First-principles data

MoIr$_{2}$Cu (No. 139) | r2SCAN | Θ$_{D}$ (elastic): 387.3 K
MgZrRhCu (F-43m) | PBEsol | Θ$_{D}$ (elastic): 320.5 K
Li$_{2}$IBr (No. 122) | PBEsol | Θ$_{D}$ (elastic): 142.6 K
Rb2KAt3 (P-3m1) | PBEsol | Θ$_{D}$ (elastic): 91.86 K